Cs3RbS2 in P-4m2 by DFT-LDA → formation energy -1.12 eV per atom
Ni4GeS4Se in #160 by N12 → formation energy -0.15 eV per atom